## NpPbCs2S4 in P2/m
r²SCAN+rVV10 shifted to the HSE06 gap results
static refractive index n(0): 2.36
optical dielectric constant: 5.55
optical constant n at 589 nm: 2.59
long-wavelength refractive-index anisotropy: 0.212
birefringence (λ = 589 nm): 0.355
direct absorption onset at α = 1 μm⁻¹: 2.01 eV

## CoMn3O8 in P63mc
r²SCAN+U shifted to the HSE06 gap results
static refractive index n(0): 2.70
optical dielectric constant: 7.28
optical constant n at 589 nm: 2.99
long-wavelength refractive-index anisotropy: 0.041
birefringence (λ = 589 nm): 0.024
direct absorption onset at α = 1 μm⁻¹: 2.39 eV

## BaAgGaF6 in P312
r²SCAN shifted to the HSE06 gap results
static refractive index n(0): 1.48
optical dielectric constant: 2.19
optical constant n at 589 nm: 1.49
long-wavelength refractive-index anisotropy: 0.006
birefringence (λ = 589 nm): 0.007
ν_d: 78

## Fr2NaIrF6 in Fm-3m
r²SCAN shifted to the HSE06 gap+SOC results
static refractive index n(0): 1.62
optical dielectric constant: 2.64
optical constant n at 589 nm: 1.64
ν_d: 73
direct absorption onset at α = 1 μm⁻¹: 7.75 eV
calculated E_onset − E_g: 3.64 eV

## UAcPb2S6 in R3
r²SCAN+rVV10 shifted to the HSE06 gap results
static refractive index n(0): 2.66
optical dielectric constant: 7.07
optical constant n at 589 nm: 2.98
long-wavelength refractive-index anisotropy: 0.089
birefringence (λ = 589 nm): 0.150
direct absorption onset at α = 1 μm⁻¹: 2.21 eV

## HfCu4Se4 in I-42m
r²SCAN shifted to the HSE06 gap results
static refractive index n(0): 2.74
optical dielectric constant: 7.53
optical constant n at 589 nm: 3.01
long-wavelength refractive-index anisotropy: 0.013
birefringence (λ = 589 nm): 0.012
direct absorption onset at α = 1 μm⁻¹: 2.46 eV

## UPbCa2S6 in R3
r²SCAN+rVV10 shifted to the HSE06 gap results
static refractive index n(0): 2.69
optical dielectric constant: 7.23
optical constant n at 589 nm: 3.35
long-wavelength refractive-index anisotropy: 0.030
birefringence (λ = 589 nm): 0.212
direct absorption onset at α = 1 μm⁻¹: 1.86 eV

## K2AtBr5 in P-1
r²SCAN+rVV10 shifted to the HSE06 gap results
static refractive index n(0): 2.14
optical dielectric constant: 4.56
optical constant n at 589 nm: 2.55
long-wavelength refractive-index anisotropy: 0.931
birefringence (λ = 589 nm): 1.748
direct absorption onset at α = 1 μm⁻¹: 2.48 eV

## HfAc2O2N2 in I4/mmm
r²SCAN shifted to the HSE06 gap results
static refractive index n(0): 2.40
optical dielectric constant: 5.78
optical constant n at 589 nm: 2.58
long-wavelength refractive-index anisotropy: 0.112
birefringence (λ = 589 nm): 0.250
direct absorption onset at α = 1 μm⁻¹: 2.34 eV

## CsLi2TaSe4 in Ama2
r²SCAN+rVV10 shifted to the HSE06 gap results
static refractive index n(0): 2.13
optical dielectric constant: 4.55
optical constant n at 589 nm: 2.26
long-wavelength refractive-index anisotropy: 0.032
birefringence (λ = 589 nm): 0.044
ν_d: 11

## RuP2O7 in P-1
r²SCAN shifted to the HSE06 gap results
static refractive index n(0): 1.91
optical dielectric constant: 3.67
optical constant n at 589 nm: 2.04
long-wavelength refractive-index anisotropy: 0.139
birefringence (λ = 589 nm): 0.216
direct absorption onset at α = 1 μm⁻¹: 2.31 eV

## CrAsSe in P213
r²SCAN shifted to the HSE06 gap results
static refractive index n(0): 3.65
optical dielectric constant: 13.3
optical constant n at 589 nm: 5.19
direct absorption onset at α = 1 μm⁻¹: 1.88 eV
calculated E_onset − E_g: 0.38 eV
direct absorption onset at α = 10 μm⁻¹: 2.11 eV